DFT results

Task: estimate the DFT-LDA result for triiron silicide (space group #225).
Answer: total magnetic moment per atom 1.20 μB per atom
As measured, it has a saturation moment per atom of 1.2 μB (DO3, extrapolated to 0 K).